DFT results

* Mg2SnSiAs4 (I-4): PET-OMAD-S (machine-learned potential) ΔHf -0.27 eV per atom
* RhPt2 (#141): PBEsol ΔHf -0.01 eV per atom
* ScURe4 (P63mc): MACE-MPA-0 (machine-learned potential) ΔHf -0.07 eV per atom
* Y6As5Bi (#12): r2SCAN ΔHf -1.70 eV per atom
* La2Pd6Al (#166): PET-OMat-S (machine-learned potential) ΔHf -0.88 eV per atom
* Rb2Si2Se5 (#15): PBEsol ΔHf -0.82 eV per atom
* ScPdSn (#189): PBEsol ΔHf -0.90 eV per atom
* Mg2MnSe3 (#44): PBEsol (remark: not the ground state) ΔHf -0.89 eV per atom
* Hf3S2SeTe3 (Cm): HSE06+D3(BJ) (remark: doubtful: it includes the strain energy of another functional's geometry) ΔHf -1.34 eV per atom
* Ru6TaMo5Ni4 (#42): r2SCAN ΔHf 0.05 eV per atom
* Ti5In6 (#71): PBEsol ΔHf -0.14 eV per atom
* BaPdAgZn (#160): PBEsol ΔHf -0.38 eV per atom
* CaPd12Sn3 (#123): r2SCAN ΔHf -0.51 eV per atom
* TaNbPt4Al10 (#65): PET-OMat-S (machine-learned potential) ΔHf -0.61 eV per atom
* Hf3ZrRu4Co16 (#215): r2SCAN ΔHf -0.21 eV per atom
* Nb3B4 (Immm): PBEsol ΔHf -0.85 eV per atom
* Pd4Ge4Se3S (#1): LDA (remark: doubtful: it includes the strain energy of another functional's geometry) ΔHf -0.49 eV per atom
* HfSiC2 (#186): LDA (remark: doubtful: it includes the strain energy of another functional's geometry) ΔHf -0.10 eV per atom
* CaIr2O6 (#162): HSE06 (remark: doubtful: it includes the strain energy of another functional's geometry) ΔHf -1.19 eV per atom
* SrCaWO5 (#1): WC (remark: doubtful: it includes the strain energy of another functional's geometry) ΔHf -2.74 eV per atom
* Ti6SnGePt (#174): r2SCAN ΔHf -0.59 eV per atom
* Hf4SnS10 (#12): PET-OMAD-S+D3(BJ) (machine-learned potential) ΔHf -1.47 eV per atom
* SrZrPdTe3 (#11): LDA (remark: doubtful: it includes the strain energy of another functional's geometry) ΔHf -1.08 eV per atom
* YPd5Al2 (#139): r2SCAN ΔHf -0.97 eV per atom